Simulation summary

DFT-r2SCAN gives KO12P4Pr in P2_1, No. 4 (remark: 4f levels left out) an energy above the ground-state hull of 0.0 meV atom⁻¹ and a calculated density of 3.28 g/cc.
DFT-r2SCAN gives Th(TeO3)2 in P21/c a valence-band hole effective mass at an angle of 10° to c of 5.1 m_0, a hole effective mass along b of 5.8 m_0 and a hole effective mass at 10° from the normal to the bc plane of 10 m_0.
DFT-r2SCAN predicts that N6Pa3Si in Cmc2_1, No. 36 has a volume of 14 Å³ per atom.
r2SCAN+rVV10 predicts that CuIn2Te4 in C2/m, No. 12 has a band center ε_5s − EF of occupied Te states of -11.40 eV, a Te 5p orbital occupancy per atom of 4.3 and a band center ε_5p − EF of occupied Te states of -3.02 eV.
DFT-r2SCAN gives CuGeLa3 in C2/m, No. 12 a plasma frequency ωp of 1.91 eV, an rms Fermi velocity ⟨v_F²⟩^(1/2) of 2.37 ×10⁵ m/s, a ρλ of 34.2 ×10⁻¹⁶ Ω m², an ωp,min of 1.59 eV, a largest intraband plasma frequency of 2.39 eV and a figure of merit ρλ along the optimal transport axis of 23.8 ×10⁻¹⁶ Ω m².
DFT-r2SCAN gives Ga4RhRu3 in Pmmm, No. 47 a Ru 4d orbital occupancy per atom of 7.5, a band center ε_4d − EF of occupied Ru states of -2.04 eV, a Rh 4d orbital occupancy per atom of 8.4, a band center ε_4d − EF of occupied Rh states of -2.60 eV, a Ga 4s orbital occupancy per atom of 0.9 and a band center ε_4s − EF of occupied Ga states of -7.55 eV.
r2SCAN+rVV10 gives Rb2GdScS4 in P-3m1 a Curie-Weiss temperature θCW of -8.7 K.
DFT-r2SCAN predicts that HfNiSc2 in Cmcm, No. 63 has an absorption cross section per particle volume (C_abs/V) for a small sphere immersed in water, 400 to 700 nm of 17 μm²/μm³ and an absorption cross section per particle volume (C_abs/V) for a small sphere immersed in water, 700 to 1350 nm of 5.6 μm²/μm³.
r2SCAN+U+rVV10 predicts that KLiMnBr4 in P21/m has a distance between the nearest manganese and bromine atoms of 2.50 angstrom, a distance between the nearest lithium and bromine atoms of 2.51 angstrom and a distance between the nearest potassium and bromine atoms of 3.25 angstrom.
DFT-r2SCAN gives LiO2Ru in Pnnm, No. 58 an elastic constant C44 of 90.2 GPa, an elastic constant C55 of 103 GPa and an elastic constant C66 of 156 GPa.
DFT-r2SCAN predicts that Sr2Pt6SiSb in C2/m has an enthalpy of formation of -0.8 eV/atom.
DFT-r2SCAN gives AgPtZr in I4mm, No. 107 a worst-axis ρ0λ of 16.9 ×10⁻¹⁶ Ω m².
DFT-r2SCAN gives the 237Np Mössbauer spectrum of RbNaNpCl5 in C2/c a neptunium isomer shift referenced to NpAl2 of 30 mm/s.
DFT-HSE06 predicts that AgCsPaTe4 in P2_1/m, No. 11 has a computed band gap with SOC of 0.00 eV.
DFT-r2SCAN gives Ca2PtZn in Amm2, No. 38 a mean Bader basin volume V_Bader of Ca of 15.5 Å³, a mean Bader basin volume V_Bader of Pt of 38.1 Å³ and a mean Bader basin volume V_Bader of Zn of 28.4 Å³.
r2SCAN+rVV10 predicts that C11H14N4 in P-1, No. 2 has a C 2p orbital occupancy per atom of 2.8, a C 2p-band center vs. VBM (occupied states) of -5.23 eV, a H 1s orbital occupancy per atom of 0.6, a H 1s-band center vs. VBM (occupied states) of -5.77 eV, a N 2p orbital occupancy per atom of 3.4 and a N 2p-band center vs. VBM (occupied states) of -4.51 eV.
r2SCAN+U shifted to the HSE06 gap predicts that Fr2Li2CoO4 in P-1 has a direct absorption onset at α = 1 μm⁻¹ of 3.29 eV, a computed onset–gap separation (E_onset − E_gap) of 0.06 eV, a direct absorption onset at α = 10 μm⁻¹ of 3.53 eV, a direct optical absorption coefficient α at λ = 589 nm of 0.00 per μm and a limiting efficiency of a 0.5-micrometre-thick solar cell based on the direct absorption spectrum of 2.3 %.
DFT-r2SCAN gives Pb5Zr3Ti2O15 in Cm an electron effective mass for density of states calculations of 3.7 m_0, an electron effective density of states (Nc) at 300 K of 1.8e+20 per cm³, an energy separation between the two lowest conduction bands of 0.05 eV, a hole effective mass of 0.81 m_0, a m*_DOS,h of 1.2 m_0 and a 300 K effective density of valence-band states NV of 3.2e+19 per cm³.
DFT-r2SCAN gives Bi3IrO7 in P-1, No. 2 an elastic shear modulus of 54.1 GPa, a Young modulus of 135 GPa, a negative ratio of transverse to axial strain of 0.25, a calculated density of 9.69 g/cc, a bulk modulus of elasticity of 80.6 GPa and an A^U of 0.85.
r2SCAN+U predicts that C3Fe2O9 in R3, No. 146 has a Fe 3d orbital occupancy per atom of 5.7, a Fe 3d-band center vs. VBM (occupied states) of -5.88 eV, a C 2p orbital occupancy per atom of 1.4, a C 2p-band center vs. VBM (occupied states) of -6.07 eV, an O 2p orbital occupancy per atom of 4.8 and an O 2p-band center vs. VBM (occupied states) of -3.40 eV.
DFT-r2SCAN gives Cl6Li2MgSn in R3, No. 146 an effective mass of electrons of 1.20 m_0.
r2SCAN+rVV10 predicts that C6H2ClN3O6 in P21/c has an enthalpy of formation of -0.1 eV/atom.
r2SCAN+U predicts that SrMo(PO4)2 in P-1 has a Mo 4d orbital occupancy per atom of 3.7, a Mo 4d-band center vs. VBM (occupied states) of -3.41 eV, a P 3p orbital occupancy per atom of 1.0, a P 3p-band center vs. VBM (occupied states) of -5.49 eV, an O 2p orbital occupancy per atom of 5.0 and an O 2p-band center vs. VBM (occupied states) of -3.31 eV.
DFT-r2SCAN predicts that Ba3Eu2Si2N6 in C2/c has a Vzz(Eu) of 25.9 ×10²¹ V/m², a ηQ(Eu) of 0.65, a Eu NQCC (absolute value) of 566 MHz, a highest-frequency Eu NQR line of 159 MHz, a Vzz(Si) of 2.88 ×10²¹ V/m² and a ηQ(Si) of 0.44.
DFT-r2SCAN predicts that CaCuRh in Imma, No. 74 has a shortest Cu–Cu distance of 2.55 angstrom, a distance between the nearest rhodium and copper atoms of 2.62 angstrom and a distance between the nearest calcium and rhodium atoms of 3.04 angstrom.
r2SCAN+rVV10 shifted to the HSE06 gap gives InS3Sc in P2_1/m, No. 11 a refractive index at 589 nm for light polarized along c of 2.53, a refractive index along the b axis at 589 nm of 2.57 and a refractive index along a* (λ = 589 nm) of 2.66.
DFT-r2SCAN predicts that Hf2Ta5Co6 in R-3m has a Co NQCC (absolute value) of 32.2 MHz and a highest-frequency Co NQR line of 6.67 MHz.
r2SCAN+U predicts that Cl9Cs3Li2U in P-3m1, No. 164 has a computed electronic band gap of 1.8 eV.
DFT-HSE06 gives InLiMgO3 in Imm2, No. 44 a computed direct band gap of 4.52 eV and a computed band gap with SOC of 4.21 eV.
DFT-HSE06 predicts that KPrTe4 in P4/nbm, No. 125 (remark: 4f levels left out) has a computed direct band gap of 1.57 eV, a computed band gap with SOC of 0.74 eV and a computed spin-orbit-corrected direct band-gap energy of 1.50 eV.
r2SCAN+U gives Mn3O16P4Sb in Pm, No. 6 an energy above the ground-state hull of 77 meV atom⁻¹, a calculated density of 3.86 g/cc and an E_form (SOC) of -2.230 eV/atom.
r2SCAN+rVV10 gives Cs2Te3 in Cmc21 a slope of Eg versus pressure of 1.9 meV/GPa, a computed bandgap volume deformation potential αV of -0.03 eV and a bulk modulus of elasticity of 13.7 GPa.